DFT results

YCo2Sb2 (P4/nmm) by r²SCAN => intensity reflection coefficient at 450 nm 42 %, intensity reflection coefficient at 550 nm 42 %, intensity reflection coefficient at 633 nm 46 %, intensity reflection coefficient at 650 nm 46 %
rubidium auride (Pm-3m, no. 221) by HSE => theoretical bandgap 0.31 eV
MnGaO<sub>3</sub> (Cmcm, no. 63) by r2SCAN+U => electron effective mass m* 1.50 m_0
TiNbGaAl (Pmmm, no. 47) by r²SCAN => real part of the relative permittivity at 633 nm -2.0, ε″(633 nm) 16
Sr<sub>2</sub>Zn<sub>6</sub>Si<sub>3</sub> (P-62m, no. 189) by r²SCAN => mean atoms-in-molecules (AIM) charge on Sr 1.36 e, mean atoms-in-molecules (AIM) charge on Zn -0.02 e, mean atoms-in-molecules (AIM) charge on Si -0.87 e
ordered BaTe<sub>0.25</sub>Se<sub>0.75</sub> (Pmmm, no. 47) by r2SCAN+rVV10 => atomic volume 37.9 Å³/atom
C5H9N3 (P21/c) by r2SCAN+rVV10 => energy above the convex hull 167 meV atom⁻¹, atomisation energy per atom 4.44 eV atom⁻¹, ρ<sub>calc</sub> 1.48 g/cm³
Sc<sub>3</sub>CO<sub>2</sub> (Immm, no. 71) by r²SCAN => real part of the relative permittivity at 633 nm 1.9, ε″(633 nm) 1.1
Nb2MoIr (P4/mmm) by r²SCAN => occupation n_4d per Nb atom 4.1, occupied Nb 4d band center relative to the Fermi level -3.12 eV, occupation n_4d per Mo atom 5.3, occupied Mo 4d band center relative to the Fermi level -2.55 eV, occupation n_5d per Ir atom 7.8, occupied Ir 5d band center relative to the Fermi level -3.94 eV
Sc<sub>4</sub>Pd<sub>3</sub>Au (R-3m, no. 166) by r²SCAN => modulus of rigidity 38.3 GPa, elastic modulus (E) 104 GPa, lateral contraction ratio ν 0.36, ρ<sub>calc</sub> 7.91 g/cm³, bulk modulus 119 GPa, universal anisotropy factor A<sub>U</sub> 0.04
TiCo2Pd (P4/mmm) by r²SCAN => mean atoms-in-molecules (AIM) charge on Ti 1.45 e, mean atoms-in-molecules (AIM) charge on Co -0.24 e, mean atoms-in-molecules (AIM) charge on Pd -0.97 e
ScMg<sub>5</sub>Pt<sub>6</sub> (Cmmm, no. 65) by r²SCAN => ρ × λ (worst axis) 21.3 ×10⁻¹⁶ Ω m²
TiIrZnGa (F-43m, no. 216) by r²SCAN => electron effective mass m* 1.60 m_0
YZnGe<sub>2</sub> (I4/mmm, no. 139) by r²SCAN => absorption cross section per unit volume of a small sphere in water from 400 to 700 nm 14 μm²/μm³, absorption cross section per unit volume of a small sphere in water from 700 to 1350 nm 5.8 μm²/μm³
FeMoO4F (C2/c, monoclinic) by r2SCAN+U => splitting between the top valence band and the next same-spin band 0.00 eV
Sc<sub>2</sub>PdO (C2/m, no. 12) by r²SCAN => reflectance dip wavelength 420 nm, reflectance at the dip minimum 27 %
LiBaHf2F11 (I4/m) by r²SCAN => nearest-neighbour Li–F distance 1.94 Å, nearest-neighbour Hf–F distance 2.00 Å, nearest-neighbour Ba–F distance 2.82 Å
ordered CoGa<sub>0.5</sub>Al<sub>0.5</sub> (P4/mmm, no. 123) by r²SCAN => mean Co Bader volume 14.6 Å³, mean Ga Bader volume 11.7 Å³, mean Al Bader volume 5.1 Å³
ZrTiSi (P4/nmm, no. 129) by r²SCAN => mean Zr Bader volume 15.9 Å³, mean Ti Bader volume 12.6 Å³, mean Si Bader volume 24.6 Å³
SrYPt<sub>2</sub>As<sub>2</sub> (P6<sub>3</sub>/mmc, no. 194) by r²SCAN => theoretical E<sub>g</sub> (with SOC) 0.00 eV
Nd<sub>2</sub>(C<sub>2</sub>O<sub>4</sub>)(HPO<sub>3</sub>)<sub>2</sub>·4H<sub>2</sub>O (P-1, no. 2) by r²SCAN => single-crystal elastic constant C45 -2.8 GPa, single-crystal elastic constant C46 0.7 GPa, single-crystal elastic constant C56 1.5 GPa
Mn<sub>3</sub>CrSe<sub>6</sub> (R3, no. 146) by r²SCAN => ρ × λ (worst axis) 50.6 ×10⁻¹⁶ Ω m², current spin polarisation P 100 %
SrGa4 (I4/mmm) by r²SCAN => average interband dielectric loss factor ε″ over the 800–2500 nm band 23
ordered Ga<sub>0.5</sub>Al<sub>0.5</sub>Cl<sub>2</sub> (Pnna, no. 52) by HSE => theoretical bandgap 5.25 eV
Ir<sub>2</sub>Sn<sub>3</sub> (C2/c, no. 15) by r²SCAN => ρ × λ (worst axis) 37.7 ×10⁻¹⁶ Ω m²
BaLu<sub>2</sub>PdO<sub>5</sub> (P4/mbm, no. 127) by r2SCAN shifted to the HSE06 gap => n<sub>⊥c</sub> (λ = 589 nm) 2.20, index of refraction along c at a wavelength of 589 nm 2.32
Sc<sub>3</sub>TiCo<sub>8</sub> (R3m, no. 160) by r²SCAN => PDOS(E<sub>F</sub>) of scandium 3d orbitals per eV per atom of Sc 0.48, PDOS(E<sub>F</sub>) of titanium 3d orbitals per eV per atom of Ti 0.98, PDOS(E<sub>F</sub>) of cobalt 3d orbitals per eV per atom of Co 0.95
Ba2PaPuO6 (P21/c) by r²SCAN => net spin moment 0.50 Bohr magnetons per atom
Zr<sub>5</sub>PtZn<sub>4</sub> (P4/mmm, no. 123) by r²SCAN => bulk modulus K 124 GPa
BaPd<sub>5</sub>As<sub>2</sub> (Immm, no. 71) by r²SCAN => nearest-neighbour Pd–As distance 2.40 Å, nearest-neighbour Ba–As distance 3.35 Å
Rb3ZnB5O10 (P21/c, monoclinic) by r²SCAN => r2SCAN gap without SOC 4.85 eV
AlSb<sub>2</sub>Se<sub>2</sub>Cl<sub>4</sub> (P-1, no. 2) by r2SCAN+rVV10 => bulk modulus K 14 GPa